We ran r²SCAN on MgTi4C3N2 [R-3m, No. 166] and found that its shear modulus is 185 GPa and its Young's modulus is 442 GPa.
We ran r²SCAN on lutetium orthoniobate [I4_1/amd, No. 141] and found that its energy of formation is -3.29 eV/atom.
We ran TASK on BeInSiN3 [Cc, No. 9] and found that its computed band gap is 3.59 eV.
We ran r²SCAN on a H_i center in ScNiB4 [Cmmm, No. 65] and found that its binding energy of one added H atom is -1.11 eV, its volume that one added H atom takes up is 2.3 Å³ and its change of the cell's net moment with one H atom added is 0.00 μB.